C3H7PO2 (P-1) (at 3 GPa) was studied in HSE06+D3, where its theoretical smallest direct gap equals 5.337 eV and its m_h* (harmonic average over directions) equals 1.758 mₑ.

Within HSE06, Ge2Sn2STe3 (P4mm) is found to have a theoretical smallest direct gap of 0.632 eV and a 50th-percentile optical transition energy of 1.862 eV.

Within AM05, Ba2LaTaO6 (R-3) (-1% biaxial strain in the (11-20) plane) (remark: doubtful: the cells may differ in a second way, such as a distortion that only some of them made, so their differences needn't come from the stated change) is found to have a theoretical smallest direct gap of 3.700 eV.

LaSeH (P-6m2, no. 187) (at the lattice parameters of LuSeH) was studied in SCAN, where its theoretical smallest direct gap equals 2.281 eV.